C6H2N3O7Tl (P21/c) by r2SCAN + SOC => SOC-induced valence-band spin splitting 0.00 meV, k-linear spin-splitting coefficient of the valence band 0.00 eV Å, spin splitting of the conduction band 0.00 meV, conduction-band spin-splitting constant α 0.00 eV Å
La5InS8 (I-4) by r2SCAN + SOC => SOC-induced valence-band spin splitting 0.00 meV, k-linear spin-splitting coefficient of the valence band 0.06 eV Å, spin splitting of the conduction band 0.00 meV
SrSnSe2 (P21/m) by r2SCAN + SOC => SOC-induced valence-band spin splitting 0.00 meV, k-linear spin-splitting coefficient of the valence band 0.00 eV Å, spin splitting of the conduction band 0.00 meV, conduction-band spin-splitting constant α 0.00 eV Å
CaMgGe (Pnma) by r2SCAN + SOC => SOC-induced valence-band spin splitting 0.00 meV, k-linear spin-splitting coefficient of the valence band 0.00 eV Å, spin splitting of the conduction band 0.00 meV, conduction-band spin-splitting constant α 0.00 eV Å
TeO2 (C2/c) by r2SCAN + SOC => SOC-induced valence-band spin splitting 0.00 meV, k-linear spin-splitting coefficient of the valence band 0.00 eV Å, spin splitting of the conduction band 0.00 meV, conduction-band spin-splitting constant α 0.00 eV Å
CaCd3(CO3)4 (R32) by r2SCAN + SOC => SOC-induced valence-band spin splitting 0.00 meV, spin splitting of the conduction band 0.00 meV
C13H14O3S2 (P21) by r2SCAN + SOC => SOC-induced valence-band spin splitting 0.00 meV, spin splitting of the conduction band 0.00 meV
beta-GaS (P63/mmc) by r2SCAN + SOC => SOC-induced valence-band spin splitting 0.00 meV, k-linear spin-splitting coefficient of the valence band 0.00 eV Å, spin splitting of the conduction band 0.00 meV, conduction-band spin-splitting constant α 0.00 eV Å
alpha-NaTiO(PO₄) by r2SCAN + SOC => SOC-induced valence-band spin splitting 0.00 meV, k-linear spin-splitting coefficient of the valence band 0.00 eV Å, spin splitting of the conduction band 0.00 meV, conduction-band spin-splitting constant α 0.00 eV Å
BiIn2GaS6 (C2/c) by r2SCAN + SOC => SOC-induced valence-band spin splitting 0.00 meV, k-linear spin-splitting coefficient of the valence band 0.00 eV Å, spin splitting of the conduction band 0.00 meV, conduction-band spin-splitting constant α 0.00 eV Å
NbFeAs (F4̄3m) by r2SCAN + SOC => SOC-induced valence-band spin splitting 0.00 meV, spin splitting of the conduction band 0.00 meV
RbCuMgS2 (Cmme) by r2SCAN + SOC => SOC-induced valence-band spin splitting 0.00 meV, k-linear spin-splitting coefficient of the valence band 0.00 eV Å, spin splitting of the conduction band 0.00 meV, conduction-band spin-splitting constant α 0.00 eV Å
BaAg₄S₃ (Cmcm) by r2SCAN + SOC => SOC-induced valence-band spin splitting 0.00 meV, k-linear spin-splitting coefficient of the valence band 0.00 eV Å, spin splitting of the conduction band 0.00 meV, conduction-band spin-splitting constant α 0.00 eV Å
Ti2Pd2AlSb (I-42d) by r2SCAN + SOC => SOC-induced valence-band spin splitting 0.00 meV, spin splitting of the conduction band 0.00 meV, conduction-band spin-splitting constant α 0.13 eV Å
Pb₂YSbO₆ (C2/c) by r2SCAN + SOC => SOC-induced valence-band spin splitting 0.00 meV, k-linear spin-splitting coefficient of the valence band 0.00 eV Å, spin splitting of the conduction band 0.00 meV, conduction-band spin-splitting constant α 0.00 eV Å
Cs₂UO₄ (I4/mmm) by r2SCAN + SOC => SOC-induced valence-band spin splitting 0.00 meV, k-linear spin-splitting coefficient of the valence band 0.00 eV Å, spin splitting of the conduction band 0.00 meV, conduction-band spin-splitting constant α 0.00 eV Å
C₁₀H₇F₂N₃O (P1̄) by r2SCAN + SOC => SOC-induced valence-band spin splitting 0.00 meV, k-linear spin-splitting coefficient of the valence band 0.00 eV Å, spin splitting of the conduction band 0.00 meV, conduction-band spin-splitting constant α 0.00 eV Å
Li₂O₂ (C2/m) by r2SCAN + SOC => SOC-induced valence-band spin splitting 0.00 meV, k-linear spin-splitting coefficient of the valence band 0.00 eV Å, spin splitting of the conduction band 0.00 meV, conduction-band spin-splitting constant α 0.00 eV Å
C8H7IO2Ru (P-1) by r2SCAN + SOC => SOC-induced valence-band spin splitting 0.00 meV, k-linear spin-splitting coefficient of the valence band 0.00 eV Å, spin splitting of the conduction band 0.00 meV, conduction-band spin-splitting constant α 0.00 eV Å
Zn₂(TeO₃)Cl₂ (Pccn) by r2SCAN + SOC => SOC-induced valence-band spin splitting 0.00 meV, k-linear spin-splitting coefficient of the valence band 0.00 eV Å, spin splitting of the conduction band 0.00 meV, conduction-band spin-splitting constant α 0.00 eV Å
TaNbFe2Sb2 (Pm) by r2SCAN + SOC => SOC-induced valence-band spin splitting 0.00 meV, k-linear spin-splitting coefficient of the valence band 0.08 eV Å, spin splitting of the conduction band 0.00 meV
Sr2ScNbO6 (C2/m) by r2SCAN + SOC => SOC-induced valence-band spin splitting 0.00 meV, k-linear spin-splitting coefficient of the valence band 0.00 eV Å, spin splitting of the conduction band 0.00 meV, conduction-band spin-splitting constant α 0.00 eV Å
ZnGa₂Te₂Se₂ (C2) by r2SCAN + SOC => SOC-induced valence-band spin splitting 0.00 meV, k-linear spin-splitting coefficient of the valence band 0.14 eV Å, spin splitting of the conduction band 6 meV, conduction-band spin-splitting constant α 0.30 eV Å
Rb₃PbZn₂F₉ (P3̄m1) by r2SCAN + SOC => SOC-induced valence-band spin splitting 0.00 meV, k-linear spin-splitting coefficient of the valence band 0.00 eV Å, spin splitting of the conduction band 0.00 meV, conduction-band spin-splitting constant α 0.00 eV Å
Sb₂Te₂S (Pnma) by r2SCAN + SOC => SOC-induced valence-band spin splitting 0.00 meV, k-linear spin-splitting coefficient of the valence band 0.00 eV Å, spin splitting of the conduction band 0.00 meV, conduction-band spin-splitting constant α 0.00 eV Å
ordered NaMgSb₀.₅P₀.₅ (P4mm) by r2SCAN + SOC => SOC-induced valence-band spin splitting 0.00 meV, spin splitting of the conduction band 0.00 meV, conduction-band spin-splitting constant α 0.19 eV Å
Rb3KTe2 (P-4m2) by r2SCAN + SOC => SOC-induced valence-band spin splitting 0.00 meV, spin splitting of the conduction band 0.00 meV
KTl(SH)₂ (I4/m) by r2SCAN + SOC => SOC-induced valence-band spin splitting 0.00 meV, k-linear spin-splitting coefficient of the valence band 0.00 eV Å, spin splitting of the conduction band 0.00 meV, conduction-band spin-splitting constant α 0.00 eV Å
C11H11FN2O (P21) by r2SCAN + SOC => SOC-induced valence-band spin splitting 0.00 meV, spin splitting of the conduction band 0.00 meV
Lu₃NbO₇ (P1̄) by r2SCAN + SOC => SOC-induced valence-band spin splitting 0.00 meV, k-linear spin-splitting coefficient of the valence band 0.00 eV Å, spin splitting of the conduction band 0.00 meV, conduction-band spin-splitting constant α 0.00 eV Å
FeP₃ (P1̄) by r2SCAN + SOC => SOC-induced valence-band spin splitting 0.00 meV, k-linear spin-splitting coefficient of the valence band 0.00 eV Å, spin splitting of the conduction band 0.00 meV, conduction-band spin-splitting constant α 0.00 eV Å
C₁₇H₁₇NO₂S (P2₁) by r2SCAN + SOC => SOC-induced valence-band spin splitting 0.00 meV, spin splitting of the conduction band 0.00 meV